monoclinic NbLaRa₂O₆ (#12) / r2SCAN / volume 16.8 Å³ per atom
Cs2MoSe4 (Pnma) / an optimally tuned hybrid (PBE-based) / tuned share of exact exchange at short range 26.0 % / spread of the Wannier function that it's tuned on 2.98 Å²
Ba3TeO6 (R-3) / r²SCAN, of the electrons alone, at long wavelengths / refractive index 1.924 / birefringence 0.023
fresnoite (TiBa₂Si₂O₈) / PBEsol / largest longitudinal piezoelectric stress coefficient 1.47 C/m² / largest longitudinal piezoelectric voltage coefficient 190.1 mV m/N / hydrostatic piezoelectric coefficient 6.3 pC/N / largest coupling of a longitudinal thickness vibration 13.0 % / least principal strain coefficient in a field along the polar axis -0.9 pC/N / largest coupling of a shear thickness vibration 48.6 %
tetragonal Bi₅O₄S₂Cl₃ (#107) / r²SCAN+rVV10, averaged at 300 K / mean hole mass 0.16 mₑ
PKU-5 (Al4B6O15) / r2SCAN (remark: without LO-TO splitting) / highest zone-center phonon frequency 1420 cm⁻¹
orthorhombic CuLa₂RbTeSe₃ (#63), element: Rb / PBEsol, harmonic / root-mean-square displacement of Rb along one axis at 298 K by PBEsol 0.155 Å
LiGeBr3 (Pnma) / r2SCAN / electronic permittivity 4.42
hexagonal CsZrO₄B (#189), temperature: 300 / Boltzmann equation in r²SCAN / mean lattice thermal conductivity at 300 K by the Boltzmann equation in r2SCAN 4.13 W/(m K) / lattice thermal conductivity in r2SCAN at 300 K in the worst direction 2.84 W/(m K) / ratio of the lattice thermal conductivity in r2SCAN at 300 K in the best direction to that in the worst 2.4 / mean width of the phonons, as a share of their frequency, in r2SCAN at 300 K 2.1 % / share of the lattice thermal conductivity that is tunnelling between modes at 300 K by the Boltzmann equation in r2SCAN 11 %
orthorhombic Zn₂SiH₂F₆ (#64) / HSE06+D3 / volume 12.6 Å³ per atom
tetragonal Cd₃Au₂KSb (#129) / r²SCAN+rVV10 / spin polarisation of the current, negative for the minority spin 0.0 % / difference between the highest and the lowest plasma frequency 3.73 eV
hexagonal lithium azide (#191) / r2SCAN / formation energy -0.17 eV per atom [lab value: LiN3 (C2/m): formation enthalpy 10.8 kJ/mol (298 K)]
Na5YW4O16 (I41/a) / HSE06 / calculated band gap 5.72 eV
olivine-type magnesium thioaluminate / r2SCAN (remark: without LO-TO splitting) / highest zone-center phonon frequency 507 cm⁻¹
tetragonal IrMg₂H₅ (#107) / r2SCAN / calculated band gap 0.77 eV
Zr2Se3 (Immm) / r²SCAN+D4 / density 6.08 g/cm³ / states at Fermi level 0.452 per eV per atom